When the (100) surface of Rh3Ga [Pmmn] (6.6 Å film) is calculated with HSE06, the work function φ is 4.68 eV.
When Nb2CuSn [P4/mmm] is calculated with r²SCAN, the density of electronic states g(E) within roughly 0.4 eV on either side of the Fermi level is 0.442 states/eV per atom.